LAK with a full core hole on r2SCAN geometries run on amorphous In-Ga-Zn oxide (In:Ga:Zn = 3:1:2), O atom (of those within 4 Å) whose 1s level changes most at an O vacancy (charge +2) (remark: such values missed their lab check; a learned potential made the glass; some sites aren't minima in HSE06; some sites include a lasting rearrangement of the glass) finished: centroid of the O K-edge absorption (over 528 to 548 eV, with 1 eV broadening, calibrated to ZnO's measured peak, mean over the 6 sites where it's bonded to 2 In, 1 Ga and 1 Zn) = 538.46 eV, centroid of the O K-edge absorption (over 528 to 548 eV, with 1 eV broadening, calibrated to ZnO's measured peak, mean over the 5 sites where it's bonded to 2 In and 2 Zn) = 538.24 eV, centroid of the O K-edge absorption (over 528 to 548 eV, with 1 eV broadening, calibrated to ZnO's measured peak, mean over the 3 sites where it's bonded to 3 In) = 538.12 eV, centroid of the O K-edge absorption (over 528 to 548 eV, with 1 eV broadening, calibrated to ZnO's measured peak, mean over the 3 sites where it's bonded to 1 In, 1 Ga and 1 Zn) = 538.32 eV, shift of the onset of the O K-edge absorption (relative to the same atom without the defect, mean over 29 sites) = -0.12 eV, shift of the onset of the O K-edge absorption (relative to the same atom without the defect, lowest of 29 sites) = -1.57 eV
LAK with a full core hole on r2SCAN geometries run on amorphous indium gallium zinc oxide with an atomic ratio of In:Ga:Zn = 5:1:6, random O atom, in the absence of defects (remark: such values missed their lab check; a learned potential made the glass) finished: centroid of the O K-edge absorption (over 528 to 548 eV, with 1 eV broadening, calibrated to ZnO's measured peak, mean over the 10 sites where it's bonded to 3 In and 1 Zn) = 538.27 eV, centroid of the O K-edge absorption (over 528 to 548 eV, with 1 eV broadening, calibrated to ZnO's measured peak, mean over the 3 sites where it's bonded to 4 In) = 538.33 eV, centroid of the O K-edge absorption (over 528 to 548 eV, with 1 eV broadening, calibrated to ZnO's measured peak, mean over the 5 sites where it's bonded to 1 In, 1 Ga and 2 Zn) = 538.48 eV, centroid of the O K-edge absorption (over 528 to 548 eV, with 1 eV broadening, calibrated to ZnO's measured peak, mean over the 3 sites where it's bonded to 1 In and 2 Zn) = 538.36 eV, centroid of the O K-edge absorption (over 528 to 548 eV, with 1 eV broadening, calibrated to ZnO's measured peak, mean over the 7 sites where it's bonded to 1 In and 3 Zn) = 538.53 eV, centroid of the O K-edge absorption (over 528 to 548 eV, with 1 eV broadening, calibrated to ZnO's measured peak, mean over the 3 sites where it's bonded to 4 Zn) = 538.55 eV